Simulation summary

* polar o-ZrO2 with 12.5% of the cations replaced by Sc and 3.12% of the O sites left vacant as compensation, no applied stress, one quasirandom Zr28Sc4O62 supercell, single-domain homogeneous reversal by way of the T phase (P4_2/nmc): r2SCAN+rVV10 (remark: this method missed its lab check; the polar phase is strongly distorted; the path passes a structure below both polar states; real films switch at far lower fields) homogeneous-switching coercive field from the path's steepest slope, forward 6.3 MV/cm, Ec,int from the path's maximum slope, backward direction 5.2 MV/cm
* reaction Rh(C2H4)2(Cp)* → Rh(cyclo[CCHCHCHCH])(C2H4)2* + H* on Rh(211): harmonic transition-state theory on optB88-vdW//rev-vdW-DF2 (remark: the same calculation in rev-vdW-DF2 missed its lab check on barriers; the barrier may be far too high, as the path may not begin at the reactant's lowest pose; only an estimate, as no saddle converged) log₁₀ of the forward rate constant kf (s⁻¹) at 200 °C 9.6, log₁₀ of the forward rate constant kf (s⁻¹) at 300 °C 10.3, log₁₀ of the forward rate constant kf (s⁻¹) at 400 °C 10.9, 300 °C reverse rate constant per site at unit coverages, log10(k/s⁻¹) -2.5, base-10 logarithm of the reactive sticking coefficient at 300 °C 0.0
* low-density a-InGaZnO4 (ρ = 5.24 g/cm³), O atom (bonded to 2 Ga and 1 Zn at 1.88 to 1.98 Å), non-defective cell, melt-quench realization 2: HSE06 on r2SCAN geometries (remark: such values missed their lab check; a learned potential made the glass) nuclear quadrupole coupling constant C_Q of ¹⁷O 5.45 MHz
* COH* → CO* + H* on the Si-terminated Mo3Si(110) surface: rev-vdW-DF2 (remark: not checked against measurements) reaction energy with each species adsorbed separately -1.05 eV
* a-SiO2 (4.1 OH/nm²), reaction O-H* + GeH4 → O-GeH3* + H2, surface cell area 1.45 nm², p = 10 Pa: transition-state theory on HSE06-D3(BJ)//r2SCAN+rVV10 (remark: r2SCAN+rVV10 missed its lab check on sticking probabilities; one patch of a glass that a learned potential made; the slab has a lower form) log10 of the reverse rate constant in s⁻¹ at 250 °C -5.8, log10 of the reaction probability per surface collision at 250 °C -17.1
* freestanding (111)-oriented monoclinic HfO2 (P21/c) thin film with a thickness of 5 cation layers, HF coverage of 1 per 49 Å² on each side: LDA on r2SCAN+rVV10 geometries (remark: not checked against measurements) surface energy (mean of both faces, relative to the crystal and free HF at 0 K) 0.81 J/m^2, formation energy relative to monoclinic P21/c bulk and gas-phase HF at 0 K 245.1 meV per cation, energy of adsorption on the initially bare film, per HF (negative when energetically favoured) -2.535 eV
* Bi3 cluster on Ru(0001), lowest-energy geometry found, no chemical reaction with the support: RPBE (remark: the same calculation in r2SCAN+rVV10 missed its lab check) cluster binding energy per atom vs. separated adatoms on the surface (positive = bound) 0.04 eV, detachment energy of one atom to an isolated adatom 0.06 eV, per-atom atomisation energy of the adsorbed cluster into gas-phase atoms, leaving the clean slab 3.64 eV
* a free-standing (001) film of 6 cation layers cut from brookite (Pbca) TiO2, indexed on a 9.2 × 5.4 × 5.1 Å cell, at +2% biaxial strain, bare: one-shot HSE06 on r2SCAN+rVV10 orbitals and geometries (remark: not checked against measurements; one-shot gaps come out too wide in this compound; the k-mesh can miss a band edge) electron affinity χ (two-surface average) 3.86 eV, calculated band gap Eg (counting any surface states) 4.39 eV
* gaseous MoCl2Br2, name: dibromodichloromolybdenum: ωB97M-V//ωB97X-D3(BJ) energy of the optimised cation relative to the vertically ionised molecule -0.17 eV, anion energy change on optimisation from the neutral molecule's geometry -0.78 eV
* reaction [Cu(C2H4NO2)(H2O)4]⁺ + C2H4NO2⁻ ⇌ [Cu(C2H4NO2)2(H2O)] + 3 H2O in aqueous solution, ligand, in any protonation state: glycinate: ωB97M-V/SMD//B3LYP-D4 with 12 explicit outer waters (remark: this method missed its lab check; the method's mean absolute error on like measurements is 1.8 log units) log K for binding at 25 °C 7.5, standard Gibbs free energy change for the reaction at 25 °C -42.7 kJ/mol
* gaseous MnOF⁺, quartet, cation of: fluorooxomanganese: ωB97X-D3(BJ) vibrational wavenumber in the harmonic approximation (mode 1 out of 3, lowest first) 184 cm-1, vibrational wavenumber in the harmonic approximation (mode 2 out of 3, lowest first) 602 cm-1, vibrational wavenumber in the harmonic approximation (mode 3 out of 3, lowest first) 814 cm-1
* Si (Fd-3m), under a constant hydrostatic pressure of 4 GPa, in tension along [111], other stresses relaxed, stress and strain counted from the hydrostatic state: r²SCAN ε_trans (⊥ load, ⊥ [1-10]) at ε_axial = +15% -2.1 %, ε_trans (⊥ load, ⊥ [1-10]) at ε_axial = +17.5% -2.2 %, ε_trans (⊥ load, ⊥ [1-10]) at ε_axial = +20% -2.5 %, ε_trans (⊥ load, ⊥ [1-10]) at ε_axial = +22.5% -2.6 %, ε_trans (⊥ load, ⊥ [1-10]) at ε_axial = +25% -2.9 %
* rock-salt ZrN (Fm-3m), S migration by the vacancy mechanism, path: the lowest for long-range travel, on N's site, paired with a vacancy of N: r²SCAN (remark: not checked against measurements) migration energy 3.94 eV
* 4H-SiC (P63mc), interstitial N, 4H polytype, charge 0, spin 1/2, about Cs symmetry, nucleus: Si with 1 N at 1.71 Å and 3 C at 1.84 to 1.91 Å, 2.52 Å from the atom with the most spin, mean of 2 alike: PBEsol on HSE06 geometries net unpaired spin inside the atomic Voronoi polyhedron 0.025 electrons
* Ti(CH3CH(CH3)O)3 adsorbed on Si-terminated C49-TiSi2(021) (axes a < c < b): optB88-vdW//rev-vdW-DF2 (remark: the same calculation in rev-vdW-DF2 missed its lab check) ΔEf [Ti(s), CH4(g), H2O(g), H2(g) reference] 0.80 eV
* solid Cr(C6H6)(CO)3, molecular crystal, space group P21/m, 2 formula units per primitive cell: rev-vdW-DF2 crystal density 1.708 g cm⁻³, unit-cell length along the unique axis 10.881 Å, Γ-point frequency of the lowest optical branch 32 cm-1
* clean (110) facet of W, reaction HfCp(NMe2)3 → C11H22HfN3* + H* (by C-H scission; HfCp(NMe2)3 = (cyclopentadienyl)tris(dimethylamido)hafnium) at a full inhibitor layer of acetylacetone (enol) (bound by Hacac → C5H7O2* + ½ H2; 2.7 per nm²), surface cell area 1.48 nm², p = 10 Pa: transition-state theory on r2SCAN+rVV10 (remark: not checked against measurements; a product has no bond to the surface, and might desorb; with estimated vibrations) log10 of the reverse rate constant in s⁻¹ at 250 °C 0.3
* α-Al2O3, Al-site Pd (Pd_{Al}), net spin moment: 1 μB for charge 0, 2 μB for charge -1: HISS (remark: such values missed their lab check) free-to-bound emission linewidth at 0 K (electron capture in charge state 0) 0.82 eV, emission linewidth at 0 K for hole capture by the -1 charge state 0.71 eV
* In-Ga-Zn oxide (amorphous, 1:2:1 metal atomic ratio), O atom (bonded to 2 In and 1 Ga; 3.99 Å from the defect) at an O vacancy (charge 0; the missing O was bonded to 1 In and 2 Ga; nearest metals In at 1.6 Å, Ga at 1.7 Å, Ga at 2.9 Å, In at 3.1 Å and Zn at 3.4 Å): LAK on r2SCAN geometries (remark: such values missed their lab check; a learned potential made the glass; includes a lasting rearrangement of the glass; the sign means little, as η is near 1) nuclear quadrupole coupling constant C_Q of ¹⁷O 4.84 MHz
* cubic Au (Fm-3m), coherent twin interface on the (111) plane, εzz = +3% (z ∥ plane normal), enthalpy at the corresponding fixed σzz: r²SCAN (remark: rough) excess volume per unit fault area, ΔV/A 0.02 Å
* the reaction CH2CH* → C2H2* + H* on Al/Ni-terminated NiAl(110): RPBE//rev-vdW-DF2 (remark: not checked against measurements) reaction energy with each species adsorbed separately -0.27 eV
* bare Mo(110), reaction Hf(OtBu)4 → Hf(OtBu)3* + OtBu* (Hf(OtBu)4 = tetrakis(tert-butoxo)hafnium), 1.54 nm² cell, gas at 10 Pa: transition-state theory on rev-vdW-DF2//r2SCAN+rVV10 (remark: this method missed its lab check on sticking probabilities) log10(net TOF / s⁻¹) at 150 °C, without competing reactions 4.1, log10(net TOF / s⁻¹) at 250 °C, without competing reactions 4.0, log10(net TOF / s⁻¹) at 350 °C, without competing reactions 4.0, log10(net TOF / s⁻¹) at 450 °C, without competing reactions 3.7
* clean (100) surface of TiN, acetone adsorbed, in-plane cell area 1.16 nm²: RPBE//r2SCAN+rVV10 (remark: not checked against measurements) ΔE_ads for the molecularly adsorbed state (negative = stable) 0.01 eV
* Ir on free-standing divacancy graphene, at the site where it adsorbs: r2SCAN+rVV10 (remark: this method missed its lab check) perpendicular distance from the mid-plane of the sheet 0.75 Å
* β-Si3N4, C–C complex (C_{N}–C_{Si}), charge +2, spin 1/2, on the N site with 3 Si at a mean 1.73 Å, about Cs symmetry, nucleus: C with 2 N at 1.36 Å and 1 C at 1.47 Å, part of the defect, 1.47 Å from the atom with the most spin: PBEsol on HSE06 geometries carbon-13 contact hyperfine coupling -27.7 MHz, anisotropic ¹³C HFC A_aniso (A∥ = A_iso + 2A_aniso) -1.61 MHz, net unpaired spin inside the atomic Voronoi polyhedron 0.004 electrons
* Cu(P(CH3)3)Cp adsorbed on Al-terminated θ-CuAl2(001): rev-vdW-DF2 (remark: this method missed its lab check on binding energies) harmonic ΔG_ads at 200 °C, 10 Pa -0.38 eV, harmonic ΔG_ads at 300 °C, 10 Pa -0.09 eV, harmonic ΔG_ads at 400 °C, 10 Pa 0.18 eV
* H loss from SiH4* to give SiH3* and H* on the Si-terminated (112) facet of tetragonal-phase MoSi2 already carrying 12.1 O adatoms per nm², slab cell with a surface area of 1.24 nm²: optB88-vdW//rev-vdW-DF2 (remark: the same calculation in rev-vdW-DF2 missed its lab check on clean surfaces' barriers; the surface itself rearranges; the layer has a lower arrangement that the search missed; the barrier may be too high, as the path starts above the reactants' lowest state; the layer rearranges into a higher form than its reference, and a lower one may exist; may include a further rebuilding of the surface) activation energy (Ea) relative to the adsorbed reactant state 1.52 eV, ETS − E(separately adsorbed products) 1.28 eV
* CuAu-ordered GaAlAs2, Al-site Pt (Pt_{Al}), ordered phase of the alloy: r2SCAN with HSE06 band edges (remark: spin-orbit coupling matters here, and is left out; less sure for a partly filled d or f shell) trap level Et − Ev (1+/0) 0.45 eV, trap depth Ec − Et (1+/0) 1.39 eV, trap level Et − Ev (0/1−) 0.89 eV, trap depth Ec − Et (0/1−) 0.96 eV
* gaseous GaMe2(iPr), name: isopropyldimethylgallium: ωB97M-V//ωB97X-D3(BJ) (remark: not checked against measurements) adiabatic ionisation energy 7.72 eV
* β-Ga2O3, vacant Ga site (Va_{Ga}), Ga site in a shell of 4 O, mean radius 1.84 Å, charge states 0 and -1 with net moments of 1 μB and 2 μB respectively, the 0 state being metastable: HISS (remark: one charge is never the lowest (negative U); may be a broken-symmetry spin state; the host also self-traps holes; such values missed their lab check) vertical luminescence energy for valence-band hole capture, initial defect charge -1 0.34 eV, vertical excitation energy from the VBM to the defect level, initial charge state 0 3.34 eV
* clean (111) facet of Cu, reaction [C2H5O]* + Hf(OtBu)4 → OtBu* + [C2H5O]Hf(OtBu)3 (Hf(OtBu)4 = tetrakis(tert-butoxo)hafnium) at a full inhibitor layer of ethanol (bound by EtOH → C2H5O* + ½ H2; 4.7 per nm²), less one molecule per cell,, in-plane cell area 1.48 nm²: r2SCAN+rVV10 (remark: not checked against measurements; from a constrained structure, not a true saddle) transition-state energy referenced to the reactants at infinite separation 0.38 eV, energy barrier with respect to the adsorbed state 1.35 eV
* unsupported w-ZnO(0001) film (P6_3mc, 3 cation layers), 2×2 cell, with 1 × (O²⁻ added on the positive face and O²⁻ taken off on the negative face) per 36 Å² cell: r2SCAN+rVV10 (remark: not checked against measurements; the k-mesh can miss a band edge) χ (bulk CBM, P⁺ surface) 5.49 eV, bulk-based EA of the negatively polarized surface 5.65 eV